r²SCAN+rVV10 predicts that IrAsTe (space group P213, #198) has a highest hole effective mass in any crystal direction of 0.36 m₀, a valence-band DOS effective mass of 1.99 m₀, a vertical energy spacing from the valence band edge to the next band below of 0.54 eV and a smallest energy separation to the next band among states near the valence band maximum of 0.25 eV. r²SCAN gives Mg3Sn2P4Te (space group P1, #1) a highest hole effective mass in any crystal direction of 2.11 m₀, a valence-band DOS effective mass of 1.03 m₀, a vertical energy spacing from the valence band edge to the next band below of 0.09 eV and a smallest energy separation to the next band among states near the valence band maximum of 0.02 eV. r²SCAN+rVV10 predicts that vanadium pentoxide (space group C2/m, #12) has a highest hole effective mass in any crystal direction of 10.91 m₀, a valence-band DOS effective mass of 8.53 m₀, a vertical energy spacing from the valence band edge to the next band below of 0.19 eV and a smallest energy separation to the next band among states near the valence band maximum of 0.02 eV.